Task: estimate the PBEsol (partly with r2SCAN force constants) + T-matrix and Boltzmann transport result for the $\mathrm{Si_{Zn}}$ defect in indium gallium zinc oxide (ZnInGaO$_4$) [R3m, No. 160] (ordered model, q = +2, n$_{def}$ = 1×10²⁰ cm⁻³, without phonon-carrier scattering) (remark: the same calculation in r2SCAN missed its lab check on dopants that give free carriers; the defect's scattering is probably a little low; the real, disordered material conducts heat much less well).
Answer: mean phonon-defect scattering rate from the force-constant change alone (0.5 THz) 0.11 ns⁻¹, mean phonon-defect scattering rate from the force-constant change alone (1 THz) 2.2 ns⁻¹, mean phonon-defect scattering rate from the force-constant change alone (1.5 THz) 18 ns⁻¹, mean phonon-defect scattering rate from the force-constant change alone (2 THz) 130 ns⁻¹, mean phonon-defect scattering rate from the force-constant change alone (3 THz) 48 ns⁻¹ and mean phonon-defect scattering rate from the force-constant change alone (4 THz) 88 ns⁻¹

Task: estimate the transition-state theory on ωB97M-V//r2SCAN+rVV10 result for tricarbonyl(trimethylenemethane)ruthenium adsorbed on a full inhibitor layer of butyl(dimethylamino)dimethylsilane (bound by SiMe2(nBu)(NMe2) + H* → SiC6H15* + C2H7N; 2.1 per nm²), less one molecule per cell, on OH-terminated amorphous SiO$_2$ (4.1 OH nm⁻²) (in-plane cell area 1.45 nm², pressure of the gas 10 Pa) (remark: not checked against measurements; one patch of a glass that a learned potential made; the slab has a lower form; with estimated vibrations).
Answer: log10 of the equilibrium fractional coverage by the intact molecule, ignoring reactions (250 °C) -7.4